Calculated properties

SiBrCl₂* → SiCl₂* + Br* on the Si-terminated C54-TiSi₂(111) surface by RPBE//rev-vdW-DF2 (remark: not checked against measurements) → Δ_rE for separately adsorbed species -0.03 eV
an O vacancy in amorphous In-Ga-Zn oxide (In:Ga:Zn = 1:1:2), 162-atom sample no. 5, Fermi level at the conduction band minimum, against ½O2 by HISS (remark: a learned potential made the glass; not checked against measurements) → ΔE_f(min) + ΔE_m(long-range) for charge state +2 5.25 eV
SiClCH₂CHCH₂* → CH₂CHCH₂* + SiCl* on Ni-terminated δ-Ni₂Si(100) (lattice parameters b < a < c) by optB88-vdW//rev-vdW-DF2 (remark: the same calculation in rev-vdW-DF2 missed its lab check; the surface itself rearranges) → activation energy (E_a) relative to the adsorbed reactant state 0.70 eV
amorphous ternary oxide containing indium and zinc in a mole ratio of 2 to 1, O atom (bonded to 4 In; 2.57 Å from the defect) at interstitial H (charge -1; as a hydroxyl; nearest metals In at 2.3 Å, Zn at 2.3 Å, In at 2.4 Å, In at 2.5 Å and In at 2.9 Å) by r2SCAN meta-GGA (remark: not checked against measurements; a learned potential made the glass; it may ionize in a larger cell; metals trap two of the electrons, and in HSE06 such forms are almost never as stable as charge +1; includes a lasting rearrangement of the glass; without the cell's charged background, about 0.2 eV higher per unit of positive charge; with the core hole its sign may differ) → initial-state O 1s core-level shift (CLS) from the mean O binding energy in the defect-free film -0.53 eV, initial-state O 1s core-level shift (CLS) from the same atom's binding energy in the pristine structure 0.13 eV
bilayer van der Waals heterostructure of SnSe₂ on ZrSe₂ with parallel AbC AbC stacking, bottom-up stacking notation, uppercase anions, strained into a commensurate 1×1 cell by rev-vdW-DF2 (remark: not checked against measurements) → E_VBM − E_vac (top side) -5.885 eV, CBM energy referenced to the top-surface vacuum level -5.509 eV
gas-phase reaction BH2(NiPr2) → BH3 + iPrN=CMe2 by PBE0-D3(BJ) → absolute wavenumber of the transition state's imaginary normal mode 212 cm-1, R_TS(C-H) for bond breaking 2.101 Å, R_TS(B-N) for bond breaking 1.704 Å, B-H distance of the forming bond at the TS 1.232 Å
NbRh (Pmma) by HSE06 hybrid DFT (remark: not checked against measurements; the lattice has imaginary phonons at 295 K in one or more functionals) → ballistic conductance per unit area across the (001) plane 0.872 ×10¹⁵ S/m², ballistic conductance per unit area across the (100) plane 0.653 ×10¹⁵ S/m², ballistic conductance per unit area across the (010) plane 0.948 ×10¹⁵ S/m², ballistic conductance per unit area across the (110) plane 0.954 ×10¹⁵ S/m², ballistic conductance per unit area across the (101) plane 0.859 ×10¹⁵ S/m², ballistic conductance per unit area across the (011) plane 1.00 ×10¹⁵ S/m²
the Σ25 (430)[001] symmetric tilt grain boundary in bcc Mo by LAK + Landauer transport (remark: the same calculation in r2SCAN missed its lab check) → areal resistance 0.607 fΩ m², mean probability of electron backscattering at the interface 40.8 %, Landauer G/A 0.6719 ×10¹⁵ S/m²
bixbyite indium sesquioxide, substitutional P impurity at the O site, off-centre P configuration, q = +1, n_def = 1 × 10^20 cm^-3, phonon–electron scattering omitted by HSE06 (partly with r2SCAN force constants) + T-matrix and Boltzmann transport (remark: the same calculation in r2SCAN missed its lab check on dopants that give free carriers; the defect's scattering is probably a little low) → average phonon-defect scattering rate at 0.5 THz 0.098 ns⁻¹, average phonon-defect scattering rate at 1 THz 1.7 ns⁻¹, average phonon-defect scattering rate at 1.5 THz 11 ns⁻¹, average phonon-defect scattering rate at 2 THz 48 ns⁻¹, average phonon-defect scattering rate at 3 THz 100 ns⁻¹, average phonon-defect scattering rate at 4 THz 95 ns⁻¹
reaction 2 RuCl4(g) + 3 SiHCl3(g) + 7 H2(g) → Ru2Si3(s) + 17 HCl(g) by ωB97M-V with measured sublimation enthalpies and rev-vdW-DF2's formation energy of the solid (remark: this method missed its lab check) → ΔH_rxn(298 K) -2.14 eV
isolated Ru adatom on Ti(0001) by DFT (PBEsol) (remark: the same calculation in r2SCAN+rVV10 missed its lab check on barriers; the program warned about an electronic state) → adatom migration barrier for hopping in the most favourable direction 0.325 eV
short-circuited Mo(110)/Hf₀.₅Zr₀.₅O₂(001)/Mo(110) capacitor with a polar Pca2_1 film, single-domain ordered alloy film of 8 cation planes, atomically sharp contacts to bcc molybdenum strained to match it, P with respect to cubic fluorite, 1/2 additional nitrogen per outermost cation at the upper contact, polarized toward the lower contact by TASK on r2SCAN+rVV10 geometries (remark: not checked against measurements) → E_⊥ in the film (normal to the film plane, negative if opposing P) 0.0 MV/cm
bulk solid phase of CuCl₂ (C2/m), etch reaction CuCl2(s) + THF(g) → CuCl2(THF)(g) by r2SCAN+rVV10 → energy change of the overall reaction per etched atom 1.00 eV
amorphous Si3N4 with 4.3 NH2 and 4.3 NH per nm², reaction [C2H2N3]* + Hf(NMe2)4 → NMe2* + [C2H2N3]Hf(NMe2)3 (Hf(NMe2)4 = tetrakis(dimethylamido)hafnium) at a full inhibitor layer of 1,2,4-triazole (bound by triazole + NH2* → C2H2N3* + NH3; 3.4 per nm²), 1.16 nm² cell, gas at 10 Pa by transition-state theory on optB88-vdW//r2SCAN+rVV10 (remark: not checked against measurements; its edge-sharing tetrahedra may be unusually reactive; one patch of a glass that a learned potential made; the slab has a lower form; with estimated vibrations) → log10 of net reaction events per site per second at 150 °C, disregarding competing reactions -12.8, log10 of net reaction events per site per second at 250 °C, disregarding competing reactions -11.6, log10 of net reaction events per site per second at 350 °C, disregarding competing reactions -10.8
cobalt diarsenide (Pnnm, no. 58), r2SCAN-optimized geometry with lattice parameters c < a < b by r2SCAN+SOC + Boltzmann transport with a constant relaxation time (remark: the same calculation in r2SCAN missed its lab check on Hall coefficients for a constant mean free path; a component's sign depends on the scattering that is assumed; so anisotropic that a polycrystal's value can lie far from the mean) → low-field ordinary Hall constant at 295 K for a field applied along the a direction (positive if hole-like) -1.92 ×10⁻¹⁰ m³/C, ordinary Hall coefficient for B ∥ b and ω_cτ ≪ 1 at 295 K (R_H < 0 for electrons) -1.93 ×10⁻¹⁰ m³/C, weak-field ordinary Hall constant at 295 K for a c-axis field (positive if hole-like) -4.30 ×10⁻¹⁰ m³/C, directional mean of the ordinary Hall coefficient for ω_cτ ≪ 1 at 295 K (R_H < 0 for electrons) -2.72 ×10⁻¹⁰ m³/C
amorphous TiO2 with 4.1 OH per nm², carrying the product of O-H* + MoF6 → O-MoF5* + HF (with that O pulled off the surface in the product's settled form), reaction MoOF5* + H2 → MoHOF4* + HF, 1.46 nm² supercell by rev-vdW-DF2//r2SCAN+rVV10 (remark: not checked against measurements; one patch of a glass that a learned potential made; the precursor's own reaction is doubtful; the reference surface relaxed to a lower form; the surface rearranged as it relaxed) → transition-state energy relative to the separated reactants 1.45 eV, final-state energy with products adsorbed, relative to reactants at infinite separation 1.06 eV, reaction energy from the separated reactants to the separated products 1.48 eV, ΔE_r for non-interacting reactants going to non-interacting products, with the surface annealed 1.33 eV, gaseous product desorption energy 0.42 eV
gaseous AsEt2⁺, singlet, cation of: diethylarsenic by ωB97X-D3(BJ) → center-to-ligand d_min(As–C) 1.910 Å, maximum centre-to-ligand As–C distance 1.930 Å, angle C-As-C 100 deg
amorphous oxide with a metal composition of In:Ga:Zn = 2:1:1, O atom (neighbours Ga at 1.98 Å (which has 4 O), Zn at 2.02 Å (3 O), In at 2.17 Å (5 O), In at 2.25 Å (6 O); 2.52 Å from the defect) at an O vacancy (charge +1; the missing O was bonded to 2 In and 2 Zn; nearest metals Zn at 1.9 Å, Zn at 2.0 Å, In at 2.4 Å, In at 2.5 Å and Ga at 3.3 Å) by r2SCAN meta-GGA (remark: not checked against measurements; a learned potential made the glass; it may ionize in a larger cell; this form is never the stable one in HSE06) → A_iso(¹⁷O) -81.0 MHz, ¹⁷O hyperfine coupling A_xx (smallest-magnitude principal value) -75.0 MHz, intermediate-magnitude principal component of the oxygen-17 hyperfine interaction -75.0 MHz, ¹⁷O hyperfine coupling A_zz (largest-magnitude principal value) -94.0 MHz
hydroxylated m-ZrO₂(1̄11) slab carrying 4.5 bridging OH per nm², reaction RuCpEt(CO)2 → Ru(C5H5)(CO)2* + Et* (RuCpEt(CO)2 = dicarbonyl(cyclopentadienyl)(ethyl)ruthenium), 1.33 nm² supercell by r2SCAN+rVV10 (remark: the saddle covers only part of the step) → Bader partial charge on the reacting Zr atom in the transition-state structure 2.63 e, Bader partial charge on the reacting O atom in the transition-state structure -1.24 e, Bader partial charge on the reacting Ru atom in the transition-state structure 0.89 e, Bader partial charge on the reacting C atom in the transition-state structure -0.24 e
clean W(110) surface, reaction SiMe(NMe2)3 → SiMe(NMe2)2* + NMe2* (SiMe(NMe2)3 = tris(dimethylamino)(methyl)silane), 1.13 nm² periodic slab, gas held at 10 Pa by transition-state theory on rev-vdW-DF2//r2SCAN+rVV10 (remark: this method missed its lab check on sticking probabilities) → log10 of net reaction events per site per second at 150 °C, disregarding competing reactions 4.3, log10 of net reaction events per site per second at 250 °C, disregarding competing reactions 4.2, log10 of net reaction events per site per second at 350 °C, disregarding competing reactions 4.2, log10 of net reaction events per site per second at 450 °C, disregarding competing reactions 4.1
germanium-doped ZrO₂, antipolar orthorhombic phase (Pbca), dopant concentration 6.25% of cation sites, ε_xx = ε_yy = 0% referred to the polar phase's (111) plane, this phase's own lowest-energy orientation, one SQS realization, Zr₃₀Ge₂O₆₄ by r2SCAN+rVV10 (remark: not checked against measurements) → calculated band-gap energy (counting any defect levels) 3.76 eV
amorphous HfO2 with 6.7 OH per nm², reaction O-H* + RuCpEt(CO)2 → O-Ru(C5H5)(CO)2* + C2H6 (RuCpEt(CO)2 = dicarbonyl(cyclopentadienyl)(ethyl)ruthenium), 1.19 nm² cell, gas at 10 Pa by transition-state theory on r2SCAN+rVV10 (remark: this method missed its lab check on sticking probabilities; one patch of a glass that a learned potential made; with estimated vibrations) → log10(A / s⁻¹) for the reaction from the adsorbed state at 250 °C 12.4, log10 k_fwd (k_fwd in s⁻¹, adsorbed reactant) at 250 °C -3.3
polar orthorhombic (Pca21) Hf0.5Zr0.5O2 with Ca on 3.12% of the cation sites and compensating vacancies on 1.56% of the O sites, (001) film at -3% biaxial strain, one quasi-random Zr16Hf15CaO63 cell, uniform polarization reversal through the tetragonal structure by HSE06 on r2SCAN+rVV10 geometries → calculated band-gap energy (at the transition state) 5.46 eV
TaN (P-6m2), randomly placed Cl atoms on N sites, 5.9 per 100 lattice sites, or 12% of the N sites by r2SCAN on PBEsol geometries → electronic density of states at the Fermi energy, N(E_F) 0.25 states/(eV atom)